First-principles data

Within GFN1-xTB (tight binding), ordered Ge0.5Si2.5N4 [No. 6] ((010) in-plane biaxial strain of -0.8%) is found to have a volume of 11.4 Å3/atom.